Task: estimate the r²SCAN+D4 result for P3N3Cl6 in R32.
Answer: field gradient Vzz at Cl 28.86 10²¹ V/m², asymmetry η of the gradient at Cl 0.00, quadrupole resonance frequency of ³⁵Cl 28.51 MHz and quadrupole coupling of ³⁵Cl 57.02 MHz